Calculations on Ba3Cu6SiGe2 in C2/m with HSE06 yield a computed bandgap energy of 0.00 eV.

Calculations on As substituting for O (2-fold site) in ZnWO4 in P2/c (1 in 16) with PBEsol yield a substitution energy E_sub of 5.99 eV.

With AM05, we obtain for monoclinic Cs₄ZnCdSb₂H₂ in Pm, No. 6 an electron band mass of 0.39 m0.

With SevenNet-0 (machine-learned potential), we obtain for rhombohedral barium metasilicate in R3̄m, No. 166 a cell volume per atom of 12.3 Å3/atom.

With PBEsol+DMFT, we obtain for a (110)-oriented surface of tetragonal Sc₅FeZn₄ in P4/mmm, No. 123 (d_slab = 6.8 Å) a largest paramagnetic-state d-shell local moment at long times of 0.803 Bohr magnetons, a largest equal-time local magnetic moment of any d shell of 1.894 Bohr magnetons and a QP mass enhancement of 1.175.

With HISS, we obtain for tetragonal LuPd₄ in I4/m, No. 87 a computed bandgap energy of 0.00 eV.

With r2SCAN, we obtain for a N substitutional on Si in cubic barium disilicide in P4₃32, No. 212 (substitution level 1/32) a computed energy gap between occupied and unoccupied states of 0.000 eV.

Calculations on a neutral Pt-on-Rh antisite defect in tetragonal PtRh₂S₄ in I4₁/amd, No. 141 (28-atom host supercell, chemical potentials taken from the elemental phases) with PET-OMAD-S (machine-learned potential) (remark: doubtful: the cell isn't fully relaxed) yield a defect formation enthalpy ΔH_f of 0.24 eV.